Calculated properties

DFT-LDA gives neutral Zrᵢ in Zr₄HfC₂N₃ in Cm (30-atom cell) a density of states within about 0.4 eV of the Fermi level of 0.278 states/eV per atom.